DFT results

initially bare Si(100), with buckled dimers (p(2×2)), then modified (added Br: 1.7 per nm²), recoil ejection of SiBr from the surface, kick along the outward normal to the group SiBr as a whole, which has 3 Si-Si bonds to the surface and whose Si lies 2.08 Å below the highest atom, 1.18 nm² cell at 0 K, one trajectory after a recoil of 16.93 eV by r2SCAN molecular dynamics → atomic-sphere magnetic moment of the SiBr group at t = 77.82 fs 0.25 Bohr magnetons, atomic-sphere magnetic moment of the SiBr group at t = 91.34 fs 0.28 Bohr magnetons, atomic-sphere magnetic moment of the SiBr group at t = 104.44 fs 0.30 Bohr magnetons
OH-terminated α-cristobalite SiO₂(101) with 4.9 single Si-OH groups per nm², band of the O-H stretch of hydrogen-bonded OH bonded to Si (the higher in wavenumber of 2 such; one mode per cell) at the reacting site before the step Ta-O-H* + HfCl4 → Ta-O-HfCl3* + HCl (earlier: TaCl5 binds at O-H and loses Cl as HCl, then H2O replaces the grafted group's Cl with OH, releasing HCl (four times)), in-plane cell area of 1.6 nm² by GGA-PBEsol (remark: such values missed their lab check in r2SCAN+rVV10) → ν̃_harm 3372 1/cm
ordered Ga₀.₅Al₀.₅Sb in P-4m2, #115, Ti incorporated on the Ga sublattice (TiGa), ordered phase of the alloy by r2SCAN+rVV10 with HSE06 band edges (remark: such peaks were too low in GaN; this method missed its lab check on levels) → peak emission energy Eem for electron capture at charge +1 (if radiative) 0.74 eV
diffusion of the Al vacancy along the coincidence interface of NiAl(110) with O-terminated α-quartz SiO2(0001), 15:8 coincidence cell, rotation angle 30°, SiO₂ strained by 2.9% and 0.8% by GGA-PBEsol (remark: the same calculation in r2SCAN missed its lab check; an idealized interface) → energy change on moving the defect from bulk NiAl to the boundary (negative if energetically favourable) -1.22 eV
Sn substituting for Ni in amorphous Ni₆₀Nb₄₀, mean of the per-site values by r²SCAN (remark: not checked against measurements; a learned potential made the glass; only 2 sites gave a value) → substitutional formation energy referenced to bulk Sn and bulk Ni 0.72 eV
bare monoclinic ZrO2(-111), O atom (bonded to C, and to Zr of the surface; O-C 1.19 Å, O-surface Zr 2.37 Å) of intact adsorbed CoCp(CO)2, coverage 0.75 per nm² by HSE06 ΔSCF on r2SCAN+rVV10 geometries (remark: its lab check passed, but had no case like this; less sure, as electrons probably drifted into a level that the hole pulls down) → BE(O 1s) relative to E_vac of the surface prior to adsorption (single-line experimental calibration) 538.01 eV, ΔBE(O 1s) vs. the substrate peak 2.83 eV
rutile TiO2 in P42/mnm, Ru on Ti's site, charge +3, spin 1/2, about Cs symmetry, nucleus: Ru with 6 O at 1.74 to 2.13 Å, part of the defect and with the most spin by DD-PBE0 on HSE06 geometries → integrated spin magnetization in the atom's Voronoi volume 0.681 electrons
amorphous In-Ga-Zn-O (In:Ga:Zn = 2:1:1), O atom (bonded to 3 In and 1 Ga; 3.28 Å from the defect) at an O vacancy holding two H (charge +2; as one H on metal and a hydroxyl; the missing O was bonded to 1 In, 2 Ga and 1 Zn; nearest metals Ga at 1.7 Å, Zn at 2.0 Å, In at 2.2 Å, Ga at 2.9 Å and In at 3.8 Å) by HSE06 on r2SCAN geometries (remark: such values missed their lab check; a learned potential made the glass) → NQCC C_Q for ¹⁷O -3.68 MHz
Ga on Si's site near the interface of Si3N4 on the polar faces of GaN, 4.0 Å into the amorphous Si3N4 from interface 1, the Ga face, (0001), of GaN against Si3N4, at a site bonded to 4 N, Fermi level at the VBM of GaN, against α-Ga and Si by HISS (remark: one site in one model; its rebonding leaves an atom further out short of a bond; a hybrid's energy for a metal is a doubtful reference; not checked against measurements) → defect formation energy in charge state +1 2.59 eV
w-aluminium nitride, complex of Ge incorporated on the Al sublattice and Be incorporated on the Al sublattice (GeAl–BeAl), charge +1, spin 1/2, about C1 symmetry, nucleus: N with 4 Al at 1.89 to 1.90 Å, 2.89 Å from the atom with the most spin by HSE → smallest-magnitude principal value of the ¹⁴N hyperfine tensor 0.90 MHz, ¹⁴N HFC principal value Aii (second largest in magnitude) 0.94 MHz, ¹⁴N hyperfine A-tensor eigenvalue with the largest absolute value 8.66 MHz, core-polarization contribution to the ¹⁴N isotropic hyperfine coupling constant -2.42 MHz
gas-phase reaction La(OMe)3 + NH3 → La(NH2)(OMe)2 + MeOH by PBE0-D3(BJ) (remark: not checked against measurements) → reaction entropy change at 298 K, 1 bar 17 J/(mol K)
reaction Sc(Me-amd)Cp2* → Sc(CH3NC(CH3)NCH2)Cp2* + H* on Al/Sc-terminated Al3Sc(111) precovered with 10.3 Sc per nm², 2.03 nm² cell, Me-amd: N,N'-dimethylacetamidinate by harmonic transition-state theory on r2SCAN+rVV10//rev-vdW-DF2 (remark: the same calculation in rev-vdW-DF2 missed its lab check on clean surfaces' barriers; may include the slab's own magnetism; the program warned about an electronic state; an adsorbate's ring lies on the surface, and has nearly left its metal; an adsorbed state may be short-lived; it may split as it lands; may be too fast, as any rise to the separated fragments isn't counted; further bonds break past the saddle) → lg(k_fwd/s⁻¹) at 200 °C 13.0, lg(k_fwd/s⁻¹) at 300 °C 13.1, lg(k_fwd/s⁻¹) at 400 °C 13.1